trigonal YZrSbO6 (space group P-31m); HSE12; calculated VBM–CBM gap: 4.09 eV
SnBrI (space group Pnma), +1.5% biaxial strain in the (001) plane; DD-PBE0; calculated VBM–CBM gap: 3.13 eV